Computed values

Calculations on a surface O atom (bonded to Si, and to Sn of the adsorbate; level with the adsorbate-free surface's top heavy atom) beside reacted Sn(iPr)(NMe2)3 (turned into C9H27N3Sn (with H2 from the slab, on O)) on α-cristobalite SiO2(101) with 4.9 single silanols per nm² (coverage 0.61 per nm²) with r2SCAN on r2SCAN+rVV10 geometries (remark: other products may be lower) yield a Q$_{Bader}$ of O (ground state) of -1.50 e and a Bader charge of O with the core hole (hole charge included) of -0.86 e.
With r2SCAN on r2SCAN+rVV10 geometries, we obtain for an O atom (bonded to O and Al of the surface) of adsorbed atomic O on Al$_2$O$_3$ (amorphous, bare surface) (coverage 0.90 per nm²) (remark: one small patch, and a learned potential made the glass) a Q$_{Bader}$ of O (ground state) of -0.72 e.
Calculations on a surface O atom (bonded to 3 Hf, and to Mo of the adsorbate; 1.1 Å below the adsorbate-free surface's top heavy atom) beside the adsorbed product of the step O-H* + MoOCl4 → O-MoOCl3* + HCl on hydroxylated ($\bar{1}$11) face of monoclinic-phase HfO$_2$ bearing 2.3 terminal and 2.3 bridging OH groups per square nanometer (coverage 0.76 per nm²) with r2SCAN on r2SCAN+rVV10 geometries (remark: the product may have lower forms) yield a Q$_{Bader}$ of O (ground state) of -1.36 e and a Bader charge of O with the core hole (hole charge included) of -0.84 e.